Computed values

- Ir(acac)3* on Ir(111) with 5.0 O* per nm², 1.61 nm² cell, acac: acetylacetonate: r2SCAN+rVV10//rev-vdW-DF2 (remark: the same calculation in rev-vdW-DF2 missed its lab check on clean surfaces) E_ads (negative if bound) -2.50 eV, ΔE_ads relative to the clean surface (positive = weaker adsorption) 0.56 eV
- zinc- and zirconium-codoped wurtzite AlN, with 8.33% and 8.33% of cation sites occupied, respectively, film orientation (0001), -1% biaxial strain, single quasi-random Al40Zn4Zr4N48 supercell, mono-domain: r2SCAN+rVV10 (remark: not checked against measurements) C11 373 GPa, C12 157 GPa, C13 119 GPa, C33 349 GPa, C44 99 GPa
- cyclo[CH2CH2CH2CHCH] adsorbed on Ni/Si-terminated NiSi(010) (axes b < a < c): r2SCAN+rVV10//rev-vdW-DF2 (remark: the same calculation in rev-vdW-DF2 missed its lab check on binding energies) adsorption free energy in the harmonic approximation at 200 °C and 10 Pa -0.92 eV, adsorption free energy in the harmonic approximation at 300 °C and 10 Pa -0.63 eV, adsorption free energy in the harmonic approximation at 400 °C and 10 Pa -0.35 eV
- monolayer α-In2Se3 (tetrahedral side up) atop monolayer α-In2Se3 (tetrahedral side down) in the AbBcA BaCcB arrangement, 4 GPa pressure applied perpendicular to the layers, first letter is the lowest site, anion sites in capitals: rev-vdW-DF2 with spin-orbit coupling (remark: not checked against measurements; a layer's own planes slip at some shifts, so it may keep its form only by symmetry) average electrostatic potential at the top-layer atoms relative to the bottom-layer atoms 64.1 mV
- C + Ti system (two neutral atoms in free space), energies in the center-of-mass system, collision at zero impact parameter, lowest state found: scalar-relativistic r2SCAN (remark: not checked against measurements) turning-point distance for a collision energy of 1000 eV 0.3261 Å, turning-point distance for a collision energy of 3000 eV 0.1984 Å
- In2S3 analogue of monolayer α-In2Se3, at +4% biaxial strain, in a form with sixfold metals and the middle anion moved along a lattice vector, on the polar form's lattice: r2SCAN+rVV10 (remark: not checked against measurements) total-energy difference E − E(polar) 83.38 meV per 5-atom cell
- otherwise H-terminated Si(001)-(2×1) with nonrebonded SB steps, reaction CH3* + H* → CH4(g) (recombinative desorption) at two neighbouring atoms of a step's edge (Si-CH3 and Si-H), 4.73 nm² simulation cell: r2SCAN+rVV10 transition-state interatomic distance of the C–H bond made in the reaction 1.32 Å, d(Si–C) at the TS (bond cleaved) 2.15 Å, d(Si–H) at the TS (bond cleaved) 2.00 Å, minimum possible magnitude of the imaginary frequency at the saddle point 1127 cm⁻¹
- hydroxylated α-Al2O3(0001) (15.3 bridging OH/nm²), band of the skeletal bend at CH bonded to two C and Hf (mixed with the skeletal bend at Hf bonded to six C and four O; bend of CH bonded to two C and Hf; the higher in wavenumber of 2 such; one mode per cell) at the reacting site after the step O-H* + Hf(MeCp)2Me(OMe) → O-Hf(MeCp)2(OMe)* + CH4, slab model with a cell area of 1.4 nm²: r2SCAN+rVV10 (remark: such values missed their lab check in r2SCAN+rVV10; the product may have lower forms) harmonic vibrational wavenumber ν̃ 872 cm⁻¹